NiAs-type PtSn by HSE06 hybrid DFT => lowest Γ-point phonon frequency excluding acoustic modes (imaginary reported as negative) 78.08 cm⁻¹